SCAN predicts that a (010)-oriented Ca2MgWN4 surface in Pmn21 (12.8-Å-thick slab) has a calculated band gap of 1.9 eV. HSEsol+SOC predicts that the (100) surface of La2Ni2Ga in Cmmm (9.8 Å film) has a calculated band gap of 0.0 eV. HSE06 gives a (110)-oriented NbRuNiAl surface in F-43m (8.6-Å-thick slab) a calculated band gap of 0.0 eV. HSE06 predicts that the (100) surface of CaAu2GaAl in I-4m2 (8.3 Å film) has a calculated band gap of 0.0 eV. r2SCAN predicts that Ag2Al in P-62m has a calculated band gap of 0.0 eV. LDA gives a (110)-oriented ScPtAgZn surface in F-43m (4.5-Å-thick slab) a calculated band gap of 0.0 eV. SCAN predicts that PbSn2Te3 in Immm has a calculated band gap of 0.2 eV. HSE06 predicts that the (100) surface of La4InTe3 in I4/mmm (9.6 Å film) has a calculated band gap of 0.0 eV. As measured, InAs (F-43m) has a band gap of 0.35 eV (bulk). vdW-DF-cx predicts that rocksalt indium monoarsenide has a calculated band gap of 0.0 eV. HSE06 gives a (100) film of WAgCu (about 11 Å thick) a calculated band gap of 0.0 eV. r2SCAN predicts that a (100)-oriented In2GaAs3 surface in Cmc21 (12.3-Å-thick slab) has a calculated band gap of 1.1 eV. r2SCAN+D3(BJ)-ATM+SOC gives ordered Cd0.2Hg0.6Zn0.2Te in Imm2 a calculated band gap of 0.0 eV. HSE06 predicts that a film, in (110) orientation, of Ba3Ga2 (film thickness ~12 Å) has a calculated band gap of 0.0 eV. GW (G0W0 from r2SCAN) predicts that BiIn3S6 in P21/m has a calculated band gap of 2.5 eV. LDA predicts that the (11-20) surface of Sr2PdCuAs2 in P-6m2 (8.4 Å film) has a calculated band gap of 0.0 eV. HSE06 predicts that a (100)-oriented SnHg3S4 surface in I-42m (6.0-Å-thick slab) has a calculated band gap of 2.7 eV.